Computed values

wurtzite aluminium nitride, Mg_Al–Li_Al pair by r2SCAN => (+/0) charge transition level above the VBM -0.19 eV, acceptor ionization energy (0/-) 0.49 eV, (-/2-) charge transition level above the VBM 1.12 eV, (2-/3-) charge transition level above the VBM 2.21 eV
triclinic Zr6CuO (P-1), (010) surface plane, terminated by half a plane of O, with Zr beneath by r2SCAN => outward displacement of the outermost O atoms relative to the slab centre -0.28 Å
tetragonal CuBe2GaSe4 (I-42m), (001) surface plane, terminated by half a plane of Be, with 2 Se beneath by r2SCAN => E_surf 0.7 J m⁻²
hexagonal MoN (molybdenum mononitride) (P6_3/mmc), neutral V_N center, N-rich by r2SCAN => energy of formation 1.4 eV